{"compound": "monoclinic Fe2Li5Mn5O12", "space_group": "C2, monoclinic", "method": "r2SCAN meta-GGA", "theoretical gap between occupied and unoccupied bands at the sampled k-points (may overestimate the band gap, reported as 0 below 0.1 eV) [eV]": 0.00}